Computed values

Crystal  Functional  Remark  Result
stepped Mo(110) surface with a single Al adatom at a close-packed step  r²SCAN+rVV10  the slab's magnetism may be an artefact  minimum Mo distance at the step's foot 2.60 Å; Bader charge at the step's foot 0.51 e; size of the Hirshfeld local spin moment at the step foot 0.00 μB
one Mo atom adsorbed on Cu(100) containing 25 at.% Mo in the topmost layer  PBEsol  the added element's arrangement is assumed  distance to the closest Mo atom at the energetically most favorable site 2.08 Å; zad − z_top(clean) at the lowest-energy site 1.45 Å; Bader charge at the most stable site 0.27 e; unsigned Hirshfeld spin moment of the adatom in its ground-state adsorption site 0.08 μB
single Ru adatom on one pseudomorphic layer of Mo grown on Ta(110)  r²SCAN+rVV10  the added element's arrangement is assumed  shortest distance to an Mo atom at the transition state of the lowest-barrier hop 2.32 Å; saddle-point height over the outermost atom of the clean surface, lowest-energy hopping path 1.74 Å; atoms-in-molecules (AIM) charge at the saddle point of the minimum-barrier hop -0.59 e; size of the adatom's Hirshfeld spin moment at the activated state of the easiest hop 0.00 μB
isolated Cl adatom on clean β-Mo2N(001)  rev-vdW-DF2  -  shortest distance to an Mo atom at the transition state of the lowest-barrier hop 2.37 Å; saddle-point height over the outermost atom of the clean surface, lowest-energy hopping path 2.16 Å; atoms-in-molecules (AIM) charge at the saddle point of the minimum-barrier hop -0.60 e; size of the adatom's Hirshfeld spin moment at the activated state of the easiest hop 0.00 μB